At the HSE06 + spin-orbit coupling level, electrons in the conduction band of rhombohedral zinc beryllium sulfide Zn3BeS4 in R3m shows a Seebeck coefficient at 600 K (doping 1e+18 per cm³) of -416 μV/K, a Seebeck coefficient at 600 K (doping 1e+19 per cm³) of -231 μV/K and a Seebeck coefficient at 600 K (doping 1e+20 per cm³) of -132 μV/K.
At the r2SCAN + spin-orbit coupling level, electrons in the conduction band of rhombohedral strontium calcium tin sulfide Sr3Ca3SnS8 in R-3m shows a Seebeck coefficient at 600 K (doping 1e+18 per cm³) of -463 μV/K, a Seebeck coefficient at 600 K (doping 1e+19 per cm³) of -269 μV/K and a Seebeck coefficient at 600 K (doping 1e+20 per cm³) of -106 μV/K.
At the r2SCAN + spin-orbit coupling level, p-type carriers in orthorhombic Al4As2O9 in Pbam shows a Seebeck coefficient at 600 K (doping 1e+18 per cm³) of 806 μV/K, a Seebeck coefficient at 600 K (doping 1e+19 per cm³) of 607 μV/K, a Seebeck coefficient at 600 K (doping 1e+20 per cm³) of 409 μV/K and a Seebeck coefficient at 600 K (doping 1e+21 per cm³) of 212 μV/K.
At the r2SCAN + spin-orbit coupling level, holes in Zn3BeO4 in Pmn21 shows a Seebeck coefficient at 600 K (doping 1e+18 per cm³) of 730 μV/K, a Seebeck coefficient at 600 K (doping 1e+19 per cm³) of 532 μV/K, a Seebeck coefficient at 600 K (doping 1e+20 per cm³) of 340 μV/K and a Seebeck coefficient at 600 K (doping 1e+21 per cm³) of 174 μV/K.
According to HSE06 + spin-orbit coupling, electrons in the conduction band of monoclinic Ba2BiSbO6 has a Seebeck coefficient at 600 K (doping 1e+18 per cm³) of -566 μV/K, a Seebeck coefficient at 600 K (doping 1e+19 per cm³) of -370 μV/K, a Seebeck coefficient at 600 K (doping 1e+20 per cm³) of -196 μV/K and a Seebeck coefficient at 600 K (doping 1e+21 per cm³) of -75 μV/K.
According to HSE06 + spin-orbit coupling, p-type carriers in cubic lithium aluminum silicide LiAlSi in F-43m has a Seebeck coefficient at 600 K (doping 1e+18 per cm³) of 394 μV/K, a Seebeck coefficient at 600 K (doping 1e+19 per cm³) of 386 μV/K, a Seebeck coefficient at 600 K (doping 1e+20 per cm³) of 199 μV/K and a Seebeck coefficient at 600 K (doping 1e+21 per cm³) of 60 μV/K.
According to HSE06 + spin-orbit coupling, electrons in the conduction band of rhombohedral magnesium mercury telluride MgHgTe2 in R3m has a Seebeck coefficient at 600 K (doping 1e+18 per cm³) of -269 μV/K and a Seebeck coefficient at 600 K (doping 1e+19 per cm³) of -110 μV/K.
According to HSE06 + spin-orbit coupling, electrons in Ge3(PO4)F3 in P1 has a Seebeck coefficient at 600 K (doping 1e+18 per cm³) of -714 μV/K, a Seebeck coefficient at 600 K (doping 1e+19 per cm³) of -516 μV/K, a Seebeck coefficient at 600 K (doping 1e+20 per cm³) of -321 μV/K and a Seebeck coefficient at 600 K (doping 1e+21 per cm³) of -144 μV/K.
At the r2SCAN + spin-orbit coupling level, p-type carriers in orthorhombic tin monoxide (SnO) in Pbcm shows a Seebeck coefficient at 600 K (doping 1e+18 per cm³) of 761 μV/K, a Seebeck coefficient at 600 K (doping 1e+19 per cm³) of 563 μV/K, a Seebeck coefficient at 600 K (doping 1e+20 per cm³) of 365 μV/K and a Seebeck coefficient at 600 K (doping 1e+21 per cm³) of 172 μV/K.
At the HSE06 + spin-orbit coupling level, p-type carriers in monoclinic sodium octafluorotantalate (Na3TaF8) in C2/c (remark: The holes are so heavy that they may hop rather than move in bands, which the calculation assumes) shows a Seebeck coefficient at 600 K (doping 1e+18 per cm³) of 829 μV/K, a Seebeck coefficient at 600 K (doping 1e+19 per cm³) of 631 μV/K, a Seebeck coefficient at 600 K (doping 1e+20 per cm³) of 432 μV/K and a Seebeck coefficient at 600 K (doping 1e+21 per cm³) of 232 μV/K.
At the HSE06 + spin-orbit coupling level, p-type carriers in monoclinic magnesium beryllium sulfide MgBe2S3 in Cc shows a Seebeck coefficient at 600 K (doping 1e+18 per cm³) of 690 μV/K, a Seebeck coefficient at 600 K (doping 1e+19 per cm³) of 492 μV/K, a Seebeck coefficient at 600 K (doping 1e+20 per cm³) of 302 μV/K and a Seebeck coefficient at 600 K (doping 1e+21 per cm³) of 139 μV/K.
At the r2SCAN + spin-orbit coupling level, p-type carriers in tetragonal cesium strontium vanadium oxide Cs2SrV4O12 in P4/mmm shows a Seebeck coefficient at 600 K (doping 1e+18 per cm³) of 739 μV/K, a Seebeck coefficient at 600 K (doping 1e+19 per cm³) of 541 μV/K, a Seebeck coefficient at 600 K (doping 1e+20 per cm³) of 344 μV/K and a Seebeck coefficient at 600 K (doping 1e+21 per cm³) of 160 μV/K.
At the HSE06 + spin-orbit coupling level, electrons in the conduction band of apatite-type Sr10(PO4)6S shows a Seebeck coefficient at 600 K (doping 1e+18 per cm³) of -568 μV/K, a Seebeck coefficient at 600 K (doping 1e+19 per cm³) of -371 μV/K, a Seebeck coefficient at 600 K (doping 1e+20 per cm³) of -187 μV/K and a Seebeck coefficient at 600 K (doping 1e+21 per cm³) of -50 μV/K.
At the HSE06 + spin-orbit coupling level, p-type carriers in tetragonal lutetium magnesium germanide Lu2MgGe2 in P4/mbm shows a Seebeck coefficient at 600 K (doping 1e+18 per cm³) of 6 μV/K, a Seebeck coefficient at 600 K (doping 1e+19 per cm³) of 6 μV/K, a Seebeck coefficient at 600 K (doping 1e+20 per cm³) of 5 μV/K and a Seebeck coefficient at 600 K (doping 1e+21 per cm³) of 3 μV/K.
According to r2SCAN + spin-orbit coupling, electrons in the conduction band of trigonal magnesium palladium fluoride MgPdF6 in P-31c has a Seebeck coefficient at 600 K (doping 1e+18 per cm³) of -840 μV/K, a Seebeck coefficient at 600 K (doping 1e+19 per cm³) of -642 μV/K, a Seebeck coefficient at 600 K (doping 1e+20 per cm³) of -444 μV/K and a Seebeck coefficient at 600 K (doping 1e+21 per cm³) of -247 μV/K.
According to r2SCAN + spin-orbit coupling, p-type carriers in triclinic lithium ditungstate (Li2W2O7) in P-1 (remark: The holes are so heavy that they may hop rather than move in bands, which the calculation assumes) has a Seebeck coefficient at 600 K (doping 1e+18 per cm³) of 807 μV/K, a Seebeck coefficient at 600 K (doping 1e+19 per cm³) of 608 μV/K, a Seebeck coefficient at 600 K (doping 1e+20 per cm³) of 410 μV/K and a Seebeck coefficient at 600 K (doping 1e+21 per cm³) of 212 μV/K.
At the r2SCAN + spin-orbit coupling level, electrons in the conduction band of monoclinic zirconium tritelluride (ZrTe3) in P21/m (remark: The undoped crystal's own electrons and holes change the coefficient by 10 μV/K or more up to 10²¹ per cm³ at 300 K, up to 10²¹ at 600 K and up to 10²¹ at 900 K, and the second set's often at heavier doping and lower temperature too. Those values hang on the overlap, and on giving electrons and holes the same relaxation time. r2SCAN can close a real gap. HSE06 gives these bands no gap) shows a Seebeck coefficient at 600 K (doping 1e+18 per cm³) of -35 μV/K, a Seebeck coefficient at 600 K (doping 1e+19 per cm³) of -35 μV/K, a Seebeck coefficient at 600 K (doping 1e+20 per cm³) of -34 μV/K and a Seebeck coefficient at 600 K (doping 1e+21 per cm³) of -20 μV/K.
At the HSE06 + spin-orbit coupling level, p-type carriers in rocksalt scandium antimonide shows a Seebeck coefficient at 600 K (doping 1e+18 per cm³) of -11 μV/K, a Seebeck coefficient at 600 K (doping 1e+19 per cm³) of -11 μV/K, a Seebeck coefficient at 600 K (doping 1e+20 per cm³) of -10 μV/K and a Seebeck coefficient at 600 K (doping 1e+21 per cm³) of -2 μV/K.
According to r2SCAN + spin-orbit coupling, electrons in the conduction band of tetragonal indium aluminum antimonide In2AlSb3 in I-4m2 (remark: The undoped crystal's own electrons and holes change the coefficient by 10 μV/K or more up to 10¹⁸ per cm³ at 900 K, and the second set's often at heavier doping and lower temperature too. Those values hang on the gap, and on giving electrons and holes the same relaxation time. r2SCAN usually makes a gap too narrow. HSE06 gives these bands a gap of 0.70 eV) has a Seebeck coefficient at 600 K (doping 1e+18 per cm³) of -247 μV/K, a Seebeck coefficient at 600 K (doping 1e+19 per cm³) of -169 μV/K and a Seebeck coefficient at 600 K (doping 1e+20 per cm³) of -139 μV/K.
At the r2SCAN + spin-orbit coupling level, p-type carriers in tetragonal Be2GeSiP4 in I-4 shows a Seebeck coefficient at 600 K (doping 1e+18 per cm³) of 627 μV/K, a Seebeck coefficient at 600 K (doping 1e+19 per cm³) of 429 μV/K, a Seebeck coefficient at 600 K (doping 1e+20 per cm³) of 240 μV/K and a Seebeck coefficient at 600 K (doping 1e+21 per cm³) of 84 μV/K.
According to r2SCAN + spin-orbit coupling, holes in CaBi2O4 in Imma has a Seebeck coefficient at 600 K (doping 1e+18 per cm³) of 708 μV/K, a Seebeck coefficient at 600 K (doping 1e+19 per cm³) of 510 μV/K, a Seebeck coefficient at 600 K (doping 1e+20 per cm³) of 313 μV/K and a Seebeck coefficient at 600 K (doping 1e+21 per cm³) of 126 μV/K.
At the HSE06 + spin-orbit coupling level, electrons in the conduction band of rhombohedral strontium bismuth oxide SrBiO3 in R3 shows a Seebeck coefficient at 600 K (doping 1e+18 per cm³) of -784 μV/K, a Seebeck coefficient at 600 K (doping 1e+19 per cm³) of -585 μV/K, a Seebeck coefficient at 600 K (doping 1e+20 per cm³) of -387 μV/K and a Seebeck coefficient at 600 K (doping 1e+21 per cm³) of -186 μV/K.
According to r2SCAN + spin-orbit coupling, holes in Li2CaHfF8 in I-4 (remark: The holes are so heavy that they may hop rather than move in bands, which the calculation assumes) has a Seebeck coefficient at 600 K (doping 1e+18 per cm³) of 880 μV/K, a Seebeck coefficient at 600 K (doping 1e+19 per cm³) of 682 μV/K, a Seebeck coefficient at 600 K (doping 1e+20 per cm³) of 483 μV/K and a Seebeck coefficient at 600 K (doping 1e+21 per cm³) of 284 μV/K.
According to r2SCAN + spin-orbit coupling, p-type carriers in orthorhombic potassium gallium hydride (KGaH4) in Pnma has a Seebeck coefficient at 600 K (doping 1e+18 per cm³) of 771 μV/K, a Seebeck coefficient at 600 K (doping 1e+19 per cm³) of 573 μV/K, a Seebeck coefficient at 600 K (doping 1e+20 per cm³) of 376 μV/K and a Seebeck coefficient at 600 K (doping 1e+21 per cm³) of 187 μV/K.